Simulation summary

* hexagonal close-packed yttrium: DFT (PBE) density of states within about 0.2 eV of the Fermi level 1.989 states/eV per atom
* zinc-blende gallium(III) arsenide, shear strain of +1.5% between the [110] and [001] directions: mBJ+SOC theoretical smallest direct gap 1.301 eV; vs expt.: unstrained GaAs (F-43m): band gap 1.4 eV (300 K)
* alpha-aluminium, P = 10 GPa: PET-OMAD-S (machine-learned potential) bulk modulus 120 GPa; vs expt.: Al (Fm-3m) at ambient pressure: bulk modulus 75.5 GPa (293 K)
* iron diarsenide (FeAs2) (space group Pnnm), +3% strain applied along the [100] axis: DFT (PBEsol) longest distance from As to its first shell of neighbours 2.546 Å, mean transverse strain -0.752 %
* CuAg3I4 (space group P-43m): DFT (PBE) volume 34.4 Å³/atom
* BaHgO2 (space group R-3m), (0001) in-plane biaxial strain of -1.5%: r2SCAN meta-GGA energy relative to the unstrained cell 2.647 meV/atom, mean in-plane stress, positive in tension -1.009 GPa
* LiAlTe2 (space group I-42d): HSE06@PBE theoretical band gap 2.98 eV
* La4PTe3 (space group Pm-3m): DFT (PBEsol) volume 31.2 Å³/atom
* ZrPtGe (space group F-43m), -3% strain applied along the [110] axis: DFT (PBEsol) (remark: without LO-TO splitting) top optical phonon 221 cm-1
* W2VN3 (space group P-6m2): r2SCAN meta-GGA lowest optical phonon at the zone centre (negative if imaginary) 105.2 cm⁻¹, resistivity from phonons at 300 K (along c) 23.06 μΩ cm, electron-phonon coupling constant λ 0.845, electrons' mean free path at 300 K 3.298 nm
* cubic boron monoarsenide, +1.2% strain applied along the [111] axis: GFN1-xTB (tight binding) energy relative to the unstrained cell 2.002 meV/atom, uniaxial stress, positive in tension 4.047 GPa
* HfZrCN (space group P3m1): DFT (PBEsol) elastic Debye temperature 565.8 K